Calculated properties

At the HSE06 level, C on La's site in hexagonal La2O3 (P-3m1) (charge +3, spin 1, about C1 symmetry, nucleus: O with 4 La at 2.34 to 2.43 Å, 6.4 Å from the atom with the most spin) (remark: a lower, rearranged state exists; not fully relaxed) shows an isotropic ¹⁷O hyperfine constant A_iso of -2.38 MHz, an electron–nuclear dipolar coupling constant T for ¹⁷O (A∥ = A_iso + 2T) of -2.87 MHz, an oxygen-17 quadrupole coupling constant (QCC) of -0.68 MHz, an EFG asymmetry parameter η of 0.13, a local spin population from Voronoi analysis of 0.031 electrons and a s-projected spin magnetization within the atom's PAW sphere of 0.001 electrons.
At the HSE06 level, a nitrogen substitutional on oxygen (N(O)) in anatase TiO₂ (charge 0, spin 1/2, about C2v symmetry, nucleus: O with 3 Ti at 1.91 to 1.97 Å, 3.83 Å from the atom with the most spin, mean of 2 alike) (remark: this charge is never the stable one) shows an isotropic ¹⁷O hyperfine constant A_iso of 1.87 MHz, an electron–nuclear dipolar coupling constant T for ¹⁷O (A∥ = A_iso + 2T) of 0.27 MHz, an oxygen-17 quadrupole coupling constant (QCC) of -1.01 MHz, an EFG asymmetry parameter η of 0.43 and a local spin population from Voronoi analysis of -0.001 electrons.